At the PET-MAD-S 1.6 (machine-learned potential) level, γ-titanium aluminide in #123 (under uniaxial strain of -2% in the [001] direction) (remark: without LO-TO splitting) shows a highest phonon wavenumber at q = 0 (without LO–TO splitting) of 341 1/cm. According to PET-OMAD-S (machine-learned potential), Cs2Ca2AsP in P4mm (remark: without LO-TO splitting) has a highest phonon wavenumber at q = 0 (without LO–TO splitting) of 236 1/cm. At the PBEsol level, HgPbSn<sub>2</sub>Te<sub>4</sub> in #10 (remark: without LO-TO splitting) shows a highest phonon wavenumber at q = 0 (without LO–TO splitting) of 118 1/cm. According to HSE06, BaMn<sub>2</sub>PAs in #107 (remark: doubtful: it relaxed to a cell whose proportions differ from the given one's by over 8%; without LO-TO splitting) has a highest phonon wavenumber at q = 0 (without LO–TO splitting) of 258 1/cm. At the PET-OMat-S (machine-learned potential) level, K2PbSnSb2 in P3m1 (on the lattice of K2PbSnAs2) (remark: without LO-TO splitting) shows a highest phonon wavenumber at q = 0 (without LO–TO splitting) of 182 1/cm. According to AM05, A15-type V<sub>3</sub>Ge (remark: without LO-TO splitting) has a highest phonon wavenumber at q = 0 (without LO–TO splitting) of 279 1/cm. According to PET-OMAD-S (machine-learned potential), NbCu<sub>3</sub> in #139 (remark: without LO-TO splitting) has a highest phonon wavenumber at q = 0 (without LO–TO splitting) of 235 1/cm. According to r2SCAN, Ba<sub>3</sub>InO in #221 (remark: without LO-TO splitting) has a highest phonon wavenumber at q = 0 (without LO–TO splitting) of 155 1/cm. At the r2SCAN level, WGe in #198 (remark: without LO-TO splitting) shows a highest phonon wavenumber at q = 0 (without LO–TO splitting) of 296 1/cm. According to PBEsol, CdHgZn<sub>2</sub>Se<sub>4</sub> in #111 (remark: without LO-TO splitting) has a highest phonon wavenumber at q = 0 (without LO–TO splitting) of 203 1/cm. At the BEEF-vdW level, CoTe<sub>5</sub> in #10 (under 1 GPa) (remark: without LO-TO splitting) shows a highest phonon wavenumber at q = 0 (without LO–TO splitting) of 206 1/cm. At the PET-OMat-S (machine-learned potential) level, Rh4NiRuAl6 in I4/mmm (remark: without LO-TO splitting) shows a highest phonon wavenumber at q = 0 (without LO–TO splitting) of 380 1/cm.